Computed values

Within PBE+D3, In2TeSe [R3m, #160] is found to have an elastic constant C44 of 9.07 GPa.
Within PBEsol, K2InAs [P63/mmc] (on the lattice of K2NaAs) is found to have a calculated band gap of 0.00 eV.
Within LDA, FeCoPt2B4 [Pm, #6] (cell parameters taken from FeCoNi2B4) is found to have a density of states within about 0.2 eV of the Fermi level of 0.305 states/eV per atom.
hexagonal BN (+3% strain along [1-100], no Poisson relaxation) was studied in optB88-vdW, where its energy relative to the unstrained cell equals 20.78 meV/atom and its uniaxial stress, positive in tension equals 24.55 GPa.
Within vdW-DF-C09, Sr2SnZrO6 [Amm2, #38] (pressurized to 8 GPa) is found to have a mean electron mass of 0.32 electron masses.
WGa2B2 [Imm2, #44] (ε_biax = -1.6% in the (100) plane) was studied in PBE, where its longest distance from B to its first shell of neighbours equals 1.703 Å and its strain normal to the (100) plane equals 1.089 %.
Within LDA, SnSeTe [P-3m1] is found to have a volume of 27.3 Å³ per atom.
Sr2TiMnO6 [P4/mmm, #123] (pressurized to 12 GPa) was studied in PBEsol (remark: not the ground state), where its largest spin moment on one atom equals 2.535 μB.
Within r2SCAN+rVV10, Pb2HgSe2Te [Immm, #71] (remark: doubtful: it includes the strain energy of another functional's geometry) is found to have an energy of formation of -0.42 eV per atom.
Nb3VC2 [P3m1, #156] (under +4.5% shear between [1-100] and [11-20]) was studied in PBE (remark: without LO-TO splitting), where its top optical phonon equals 666 cm⁻¹.
Ti3Mo2Cu5 [P3m1] (at 10 GPa) was studied in PBEsol, where its volume equals 13.1 Å³ per atom.
Within PBEsol, NbV3O8 [Cmmm, #65] is found to have a volume of 10.2 Å³ per atom.